Simulation summary

| Compound | Space group | Case | Method | Remark | Result |
|---|---|---|---|---|---|
| tetragonal tribarium silicate | I4/mcm, No. 140 | Na on the Ba site (Na<sub>Ba</sub>) (10-fold site), sublattice concentration 1/12 | r²SCAN+D3(BJ)-ATM | doubtful: it includes the strain energy of another functional's geometry | substitution energy 4.61 eV |
| monoclinic V<sub>2</sub>Sn<sub>2</sub>S<sub>5</sub>Se<sub>3</sub> | Pm, No. 6 | As on the Se site (As<sub>Se</sub>) (site 2 of 3), sublattice concentration 1/6 | vdW-DF2 | doubtful: the cells may differ in a second way, such as a distortion that only some of them made, so their differences needn't come from the stated change | density of states within about 0.4 eV of the Fermi level 0.472 states/eV per atom; spin polarisation near the Fermi level 50.51 % |
| orthorhombic SrCaMg<sub>2</sub>Zn<sub>2</sub>Ge<sub>4</sub> | C222, No. 21 | - | DFT-PBEsol | - | density of states within about 0.4 eV of the Fermi level 0.339 states/eV per atom; energy of mixing from SrMgZnGe2 and CaMgZnGe2 in the I-4m2 structure 2.981 meV/atom |
| monoclinic Li<sub>2</sub>Ga<sub>2</sub>Se<sub>3</sub>S | C2, No. 5 | - | PET-MAD-S 1.6+D3(BJ) (machine-learned potential) | - | transverse speed of sound in a polycrystal 2.279 km/s; elastic Debye temperature 270.1 K |
| Ru4Pd4Sb3As | P-43m | - | DFT (r2SCAN) | - | transverse speed of sound in a polycrystal 2.292 km/s; elastic Debye temperature 294.0 K |
| trigonal Cu<sub>2</sub>HfP<sub>2</sub> | P-3m1, No. 164 | Sc on the Hf site (Sc<sub>Hf</sub>), sublattice concentration 1/6 | DFT-PBEsol | - | density of states within about 0.4 eV of the Fermi level 0.147 states/eV per atom |
| tetragonal LaFeCoB<sub>2</sub> | I-4m2, No. 119 | neutral La on the Fe site (La<sub>Fe</sub>), 25-site supercell | DFT (r2SCAN) | doubtful: the average over energy may be far from the value at the Fermi level itself, and can even change the other way | density of states within about 0.4 eV of the Fermi level 0.510 states/eV per atom |
| monoclinic InAlP<sub>2</sub> | Pm, No. 6 | Cd on the In site (Cd<sub>In</sub>) (site 3 of 3), sublattice concentration 1/6 | hybrid DFT (HSE06) | doubtful: it includes the strain energy of another functional's geometry | substitution energy 1.51 eV |
| monoclinic Be<sub>2</sub>Hg<sub>5</sub>Te<sub>7</sub> | Cm, No. 8 | neutral Hg-site vacancy (V<sub>Hg</sub>) (site 4 of 5), vs. pure elements, 42 atoms/cell | DFT (r2SCAN) | - | formation energy 1.01 eV |
| trigonal Ga<sub>3</sub>AlN<sub>2</sub>P<sub>2</sub> | P3m1, No. 156 | O on the N site (O<sub>N</sub>) (next to 1 Al and 3 Ga), sublattice concentration 1/8 | DFT (LDA) | doubtful: it includes the strain energy of another functional's geometry | substitution energy -1.80 eV |
| monoclinic hafnium germanate | C2/c, No. 15 | Na on the Hf site (Na<sub>Hf</sub>), sublattice concentration 1/4 | DFT-PBEsol | doubtful: it relaxed to a cell whose proportions differ from the given one's by over 8% | net spin moment of the cell 3 μB; largest spin moment on one atom 0.458 μB |
| Ca3ZnO | R-3m | N substituting for O, 1 in 7 | DFT-PBEsol | - | substitution energy 3.37 eV |